Task: estimate the DFT-r2SCAN result for Al₂Nb₃(221) surface (space group P4/mbm) (remark: perhaps lowered by a distortion).
Answer: surface energy σ 2.47 J m⁻²

Task: estimate the r2SCAN+rVV10 result for CuGe₄Hf₂(101) surface (space group Cmcm).
Answer: surface energy σ 1.77 J m⁻²

Q: What does DFT-r2SCAN give for the (11-1) surface of Sr2Zn3(PO4)2(TeO3)2 (space group P21/c)?
A: The surface energy σ is 0.86 J m⁻².

Q: What does DFT-r2SCAN give for BSn₃Zr₅(11-20) surface (space group P6₃/mcm)?
A: The surface energy σ is 1.57 J m⁻².

Task: estimate the DFT-r2SCAN result for Cu₆GeZn₂(110) surface (space group Cmcm).
Answer: surface energy σ 1.26 J m⁻²

Q: What does r2SCAN+rVV10 give for La₃SSb₂(01-13) surface (space group P-3m1)?
A: The surface energy σ is 0.82 J m⁻².

Q: What does DFT-PBEsol give for the (201) surface of ZrTi3N4 (space group Cmmm)?
A: The surface energy σ is 1.47 J m⁻².

Task: estimate the DFT-r2SCAN result for the (101) surface of SrZnAsF (space group P4/nmm).
Answer: surface energy σ 0.69 J m⁻²

Task: estimate the r2SCAN+rVV10 result for the (010) surface of CaAg (space group Cmcm).
Answer: surface energy σ 0.66 J m⁻²

Task: estimate the r2SCAN+rVV10 result for rubidium difluoroiodate(203) surface (space group Pca2₁) (remark: perhaps lowered by a distortion).
Answer: surface energy σ 0.38 J m⁻²

Task: estimate the DFT-r2SCAN result for B₄Mn₂W(112) surface (space group Immm).
Answer: surface energy σ 1.89 J m⁻²

Q: What does DFT-r2SCAN give for L12-ordered AgCu₃(221) surface?
A: The surface energy σ is 1.43 J m⁻².